amorphous In-Ga oxide (In:Ga = 2:1), In atom (bonded to 6 O; 3.85 Å from the defect) at an O vacancy holding one H (charge +1; as H on metal; the missing O was bonded to 2 In and 2 Ga; nearest metals Ga at 2.0 Å, In at 2.0 Å, In at 2.2 Å, Ga at 2.5 Å and Ga at 3.7 Å) by LAK on r2SCAN geometries (remark: such values missed their lab check, which had only other elements; a learned potential made the glass) → quadrupole coupling C_Q of ¹¹⁵In -154 MHz
amorphous indium gallium zinc oxide with an atomic ratio of In:Ga:Zn = 1:3:6, In atom (bonded to 5 O; 3.78 Å from the defect) at interstitial H (charge -1; as a hydroxyl; nearest metals Zn at 2.5 Å, Ga at 2.5 Å, Zn at 2.5 Å, Ga at 2.7 Å and Zn at 3.0 Å) by LAK on r2SCAN geometries (remark: such values missed their lab check, which had only other elements; a learned potential made the glass; metals trap two of the electrons, and in HSE06 such forms are almost never as stable as charge +1; includes a lasting rearrangement of the glass) → quadrupole coupling C_Q of ¹¹⁵In -310 MHz
amorphous In-Ga-Zn oxide (In:Ga:Zn = 3:1:1), In atom (bonded to 5 O at 2.10 to 2.17 Å), defect-free, quenched sample 5 by LAK on r2SCAN geometries (remark: such values missed their lab check, which had only other elements; a learned potential made the glass) → quadrupole coupling C_Q of ¹¹⁵In 206 MHz
amorphous In-Ga-O with In:Ga = 1:1, In atom (neighbours O at 2.09, 2.12, 2.19 and 2.21 Å; H at 1.86 Å; nearest metal In at 3.33 Å; 1.86 Å from the defect) at an O vacancy holding one H (charge -1; as H on metal; the missing O was bonded to 4 In; nearest metals In at 2.0 Å, In at 2.1 Å, In at 2.3 Å, In at 2.4 Å and In at 3.8 Å) by HSE06 on r2SCAN geometries (remark: such values missed their lab check, which had only other elements; a learned potential made the glass; it may ionize in a larger cell; metals trap two of the electrons, and in HSE06 such forms are almost never as stable as charge +1) → quadrupole coupling C_Q of ¹¹⁵In 189 MHz, field-gradient asymmetry η 0.36
amorphous indium gallium zinc oxide with an atomic ratio of In:Ga:Zn = 4:1:1, In atom (bonded to 5 O; to 4 O without the defect; 3.97 Å from the defect) at an O vacancy with one H 2.5 Å away (charge -1; as H on metal; the missing O was bonded to 4 In; the metals nearest to the vacant site are In at 1.9 Å, In at 2.0 Å, In at 2.0 Å, In at 2.4 Å and In at 3.7 Å) by r2SCAN meta-GGA (remark: such values missed their lab check, which had only other elements; a learned potential made the glass; the structure isn't a minimum in HSE06; it may ionize in a larger cell; metals trap two of the electrons, and in HSE06 such forms are almost never as stable as charge +1; includes a lasting rearrangement of the glass) → quadrupole coupling C_Q of ¹¹⁵In 233 MHz, field-gradient asymmetry η 0.88
amorphous In-Zn-O with In:Zn = 1:3, In atom (with a share of the trapped electrons; neighbours O at 2.19, 2.23, 2.28, 2.35 and 2.39 Å; nearest metal Zn at 2.67 Å; 1.93 Å from the defect) at an O vacancy holding one H (charge -1; as H on metal; the missing O was bonded to 2 In and 2 Zn; nearest metals Zn at 1.9 Å, In at 1.9 Å, Zn at 2.1 Å, In at 2.4 Å and Zn at 2.7 Å) by HSE06 on r2SCAN geometries (remark: such values missed their lab check, which had only other elements; a learned potential made the glass; it may ionize in a larger cell; metals trap two of the electrons, and in HSE06 such forms are almost never as stable as charge +1) → quadrupole coupling C_Q of ¹¹⁵In -293 MHz, field-gradient asymmetry η 0.57
amorphous In-Ga oxide (In:Ga = 1:2), In atom (bonded to 5 O; 2.44 Å from the defect) at interstitial H (charge +1; as a hydroxyl; nearest metals Ga at 2.3 Å, In at 2.4 Å, In at 2.6 Å, Ga at 2.7 Å and In at 2.9 Å) by HSE06 on r2SCAN geometries (remark: such values missed their lab check, which had only other elements; a learned potential made the glass) → quadrupole coupling C_Q of ¹¹⁵In -195 MHz
amorphous In-Ga-Zn oxide (In:Ga:Zn = 3:2:1), In atom (with a share of the trapped electrons; neighbours O at 2.12, 2.20, 2.21 and 2.34 Å; nearest metal Ga at 2.69 Å; 4.77 Å from the defect) at interstitial H (charge -1; as a hydroxyl; nearest metals Ga at 2.3 Å, In at 2.5 Å, Ga at 2.5 Å, In at 2.6 Å and In at 2.9 Å) by LAK on r2SCAN geometries (remark: such values missed their lab check, which had only other elements; a learned potential made the glass; metals trap two of the electrons, and in HSE06 such forms are almost never as stable as charge +1; includes a lasting rearrangement of the glass; the sign means little, as η is near 1) → quadrupole coupling C_Q of ¹¹⁵In 201 MHz, field-gradient asymmetry η 0.95